DFT results

At the scalar-relativistic r2SCAN level, the isolated neutral H–V diatomic system (most stable electronic state found, E = 0 for the dissociated atoms) (remark: not checked against measurements; r2SCAN's free V atom has a configuration that isn't the lowest in CCSD(T)) shows an interaction energy ΔE$_{int}$ at 0.35 Å of 179.4 eV, an interaction energy ΔE$_{int}$ at 0.4 Å of 126.7 eV, an interaction energy ΔE$_{int}$ at 0.45 Å of 91.07 eV, an interaction energy ΔE$_{int}$ at 0.5 Å of 66.63 eV, an interaction energy ΔE$_{int}$ at 0.6 Å of 37.38 eV and an interaction energy ΔE$_{int}$ at 0.7 Å of 21.89 eV.

At the scalar-relativistic CCSD(T) level, the isolated neutral Sc–Fe diatomic system (most stable electronic state found, E = 0 for the dissociated atoms) (remark: not checked against measurements) shows an interaction energy ΔE$_{int}$ at 0.6 Å of 531.6 eV, an interaction energy ΔE$_{int}$ at 0.7 Å of 283.1 eV, an interaction energy ΔE$_{int}$ at 0.8 Å of 157.8 eV, an interaction energy ΔE$_{int}$ at 0.9 Å of 91.37 eV, an interaction energy ΔE$_{int}$ at 1 Å of 53.67 eV and an interaction energy ΔE$_{int}$ at 1.1 Å of 30.87 eV.

According to scalar-relativistic MP2, the isolated neutral Hg–Tl diatomic system (most stable electronic state found, E = 0 for the dissociated atoms) (remark: not checked against measurements; lacks spin-orbit coupling, which matters here) has an interaction energy ΔE$_{int}$ at 1.2 Å of 173.7 eV, an interaction energy ΔE$_{int}$ at 1.3 Å of 114.7 eV, an interaction energy ΔE$_{int}$ at 1.4 Å of 75.55 eV, an interaction energy ΔE$_{int}$ at 1.5 Å of 49.96 eV, an interaction energy ΔE$_{int}$ at 1.6 Å of 32.58 eV and an interaction energy ΔE$_{int}$ at 1.8 Å of 13.66 eV.

According to scalar-relativistic Hartree-Fock, the isolated neutral Fe–Sb diatomic system (most stable electronic state found, E = 0 for the dissociated atoms) (remark: not checked against measurements) has an interaction energy ΔE$_{int}$ at 1.3 Å of 49.07 eV, an interaction energy ΔE$_{int}$ at 1.4 Å of 33.22 eV, an interaction energy ΔE$_{int}$ at 1.5 Å of 22.81 eV, an interaction energy ΔE$_{int}$ at 1.6 Å of 15.80 eV, an interaction energy ΔE$_{int}$ at 1.8 Å of 7.316 eV and an interaction energy ΔE$_{int}$ at 2 Å of 3.356 eV.

At the scalar-relativistic ωB97M-V level, the isolated neutral P–Y diatomic system (most stable electronic state found, E = 0 for the dissociated atoms) (remark: not checked against measurements) shows an interaction energy ΔE$_{int}$ at 0.2 Å of 10789.9 eV, an interaction energy ΔE$_{int}$ at 0.25 Å of 6618.9 eV, an interaction energy ΔE$_{int}$ at 0.3 Å of 4314.1 eV, an interaction energy ΔE$_{int}$ at 0.35 Å of 2974.1 eV, an interaction energy ΔE$_{int}$ at 0.4 Å of 2146.4 eV and an interaction energy ΔE$_{int}$ at 0.45 Å of 1578.3 eV.

According to scalar-relativistic PBE0, an isolated pair of neutral Mn and Ag atoms (lowest electronic state found, relative to the separate atoms) (remark: not checked against measurements) has an interaction energy ΔE$_{int}$ at 0.25 Å of 11875.4 eV, an interaction energy ΔE$_{int}$ at 0.3 Å of 7616.6 eV, an interaction energy ΔE$_{int}$ at 0.35 Å of 5120.2 eV, an interaction energy ΔE$_{int}$ at 0.4 Å of 3566.0 eV, an interaction energy ΔE$_{int}$ at 0.45 Å of 2560.4 eV and an interaction energy ΔE$_{int}$ at 0.5 Å of 1889.9 eV.

According to scalar-relativistic PBE0, the isolated neutral Be–K diatomic system (most stable electronic state found, E = 0 for the dissociated atoms) (remark: not checked against measurements) has an interaction energy ΔE$_{int}$ at 0.07 Å of 9809.5 eV, an interaction energy ΔE$_{int}$ at 0.1 Å of 5827.2 eV, an interaction energy ΔE$_{int}$ at 0.125 Å of 4112.6 eV, an interaction energy ΔE$_{int}$ at 0.15 Å of 3058.8 eV, an interaction energy ΔE$_{int}$ at 0.2 Å of 1871.1 eV and an interaction energy ΔE$_{int}$ at 0.25 Å of 1227.9 eV.

According to scalar-relativistic ωB97M-V, the isolated neutral Be–Ta diatomic system (most stable electronic state found, E = 0 for the dissociated atoms) (remark: not checked against measurements) has an interaction energy ΔE$_{int}$ at 0.45 Å of 642.2 eV, an interaction energy ΔE$_{int}$ at 0.5 Å of 468.5 eV and an interaction energy ΔE$_{int}$ at 0.6 Å of 264.6 eV.